Simulation summary

gaseous MoCl2(NMe2)⁻, quintet, anion of: dichloro(dimethylamido)molybdenum / B2GP-PLYP-D3(BJ)//ωB97X-D3(BJ) / triplet–quintet electronic energy gap, E(triplet) − E(quintet) 0.26 eV
gaseous Nb(NMe2), name: (dimethylamido)niobium / r2SCAN-D4//ωB97X-D3(BJ) (remark: the triplet is spin-contaminated, so the true gap may differ much) / triplet–quintet electronic energy gap, E(triplet) − E(quintet) 0.49 eV
gaseous Ru(NMe2)⁺, quintet, cation of: (dimethylamido)ruthenium / ωB97M-V//ωB97X-D3(BJ) (remark: the triplet is spin-contaminated, so the true gap may differ much; a ground state's spin is unsure) / triplet–quintet electronic energy gap, E(triplet) − E(quintet) -0.07 eV
gaseous FeI(CO)3⁺, quintet, cation of: tricarbonyliodoiron / r2SCAN-D4//ωB97X-D3(BJ) (remark: a ground state's spin is unsure) / triplet–quintet electronic energy gap, E(triplet) − E(quintet) -0.08 eV